At the HSE06 level, ZnWO4 in I41/a shows an enthalpy of formation of -1.83 eV atom⁻¹. Experimentally, ZnWO4 (P2/c) has a formation enthalpy of -293 kcal/mol (298 K).
According to PBEsol, Au1 Li3 in Pm$\bar{3}$m, #221 has a minimum optical phonon frequency ω$_{min}$ at the Γ point (imaginary modes negative) of 195.7 cm-1.
At the PBEsol level, Fe2 Mn1 Pd1 in I4/mmm, #139 (remark: not the ground state; without LO-TO splitting) shows a highest optical phonon frequency at Γ of 290 cm-1.
According to r2SCAN+rVV10, Ge6 S1 Se1 Te4 in P3m1, #156 (-3% biaxial strain in the (0001) plane) has a minimum optical phonon frequency ω$_{min}$ at the Γ point (imaginary modes negative) of 32.09 cm-1.
According to PBEsol, Al3 Mo1 Y2 in R$\bar{3}$m, #166 has a B$_0$ of 99 GPa.
According to r2SCAN, Br1 Ca1 Cs1 I3 Tl1 in Imm2, #44 has an electron effective mass m* of 0.82 m0.
According to HSE06, GaAlB2N4 in Pm (-1.5% biaxial strain in the (010) plane) has a theoretical energy band gap of 5.49 eV.
At the HSE06 level, La3AlO in Pm-3m (+2.25% shear strain between [110] and [001]) shows a theoretical energy band gap of 0.00 eV.